Simulation summary

crystal & symmetry & case & method & remark & result \\
\hline
Y2GeMoS8 & I-4m2 & -3% biaxial strain in the (001) plane, other dimensions held & PET-OMat-S (machine-learned potential) & - & energy relative to the unstrained cell 16.18 meV/atom; mean in-plane stress, positive in tension -3.784 GPa \\
CdHgZnTe$_{3}$ & P3m1 & - & DFT (PBE) & - & elastic constant C44 13.18 GPa; Poisson's ratio (Hill average) 0.323; longitudinal speed of sound in a polycrystal 3.021 km/s; transverse speed of sound in a polycrystal 1.546 km/s; elastic Debye temperature 158.9 K \\
AgNbO$_{2}$S & Ima2 & - & SevenNet-l3i5 (machine-learned potential) & - & bulk modulus 58 GPa \\
CeAgCuGe$_{2}$ & I-4m2 & +1% biaxial strain in the (001) plane & DFT (r2SCAN) & doubtful & density of states within about 0.2 eV of the Fermi level 1.046 states/eV per atom; spin polarisation near the Fermi level 74.48 % \\
Ge$_{2}$SSe & - & two-dimensional structure & WC & - & calculated band gap 1.3 eV \\
cristobalite-type GeO$_{2}$ & P4$_{1}$2$_{1}$2 & +2.4% biaxial strain in the (001) plane, other dimensions held & PBE+D3(BJ) & - & energy relative to the unstrained cell 2.452 meV/atom; mean in-plane stress, positive in tension 1.154 GPa \\
LaAs & F-43m & - & hybrid DFT (HSE06) & - & calculated smallest direct gap 2.033 eV \\
Zn$_{2}$SSe & P3m1 & - & DFT (PBEsol) & - & volume 21 Å³/atom \\